Calculated properties

When the etch step *OH + *OH → *O + H2O(g) (H2O forming from OH and a neighbouring OH; once the site has reacted with 2 HBr) on clean α-Al₂O₃(11̄02) surface (1.22 nm² cell) is calculated with HSE06-D3(BJ)//r²SCAN+rVV10 (remark: not checked against measurements; includes a rearrangement after desorption), the desorption energy E_des of the volatile product is 1.42 eV.
When the reaction N-H* + Sb(NMe2)3 → N-Sb(NMe2)2* + HNMe2 (first ligand exchange) on β-Si₃N₄(0001) bearing 6.0 NH₂ groups and 6.0 NH groups per nm² (1.50 nm² cell) is calculated with r²SCAN+rVV10 (remark: not checked against measurements; includes a rearrangement after desorption), the desorption energy of the gas-phase product is -0.36 eV.
When the etch step *Ga + *OH + HBr(g) → *Ga-Br + H2O(g) (HBr turning OH into H2O) on GaN(0001), with OH on three in four of the top Ga atoms and H2O on the rest (1.05 nm² cell) is calculated with rev-vdW-DF2//r²SCAN+rVV10 (remark: not checked against measurements; a better way to the gas may need less; other bonds change too; the polar slab has an unscreened field; the surface is metastable, as it has a lower form), the desorption energy of the volatile product is 0.09 eV.
We ran HSE06-D3(BJ)//r²SCAN+rVV10 on the reaction Si-H* + InMe2(dmp) → Si-InMe(dmp)* + CH4 (ligand exchange on a hydrogen-ended surface; dmp = 3-dimethylaminopropyl) on H-saturated Si(100)-2×1 (two H per dimer, one on each Si) (1.18 nm² cell) (remark: not checked against measurements; includes a rearrangement after desorption) and found that its E_des of the gas-phase product is -0.11 eV.
When the etch step (*O)SiF3 + Cl2(g) → *OCl + SiClF3(g) (Cl2 breaking the last Si-O back bond; once the site has reacted with 2 HF) on amorphous SiO2 with 4.1 F per nm² (at a site where one Si atom starts bonded to F at 1.56, F at 1.57, F at 1.57, O at 1.60 Å, 1.45 nm² cell) is calculated with ωB97M-V//r²SCAN+rVV10 (remark: not checked against measurements; a better way to the gas may need less; one patch of a glass that a learned potential made; one site of one small amorphous model; the surface is metastable, as it has a lower form), the desorption energy of the volatile product is 0.30 eV.
We ran rev-vdW-DF2//r²SCAN+rVV10 on the etch step *RuI + *I → RuI2(g) (the Ru is an adatom, and takes I from the terrace) on Ru(0001) with a terrace I coverage of 4.0 nm⁻² (1.01 nm² cell) (remark: not checked against measurements; the open-shell product is less sure) and found that its product desorption energy from the most stable adsorption geometry found is 6.03 eV.
We ran r²SCAN+rVV10 on the reaction NH3(g) + C2H5* → NH2* + C2H6(g) (exchange with a surface group; the molecule's H atom bonds to the surface group's C atom, and the rest of the molecule stays on the surface) at a surface In atom on otherwise clean InN(101̄0) surface (a neighbouring N bears H, 1.61 nm² cell) (remark: not checked against measurements; includes a rearrangement after desorption) and found that its desorption energy of the gas-phase product is -0.28 eV.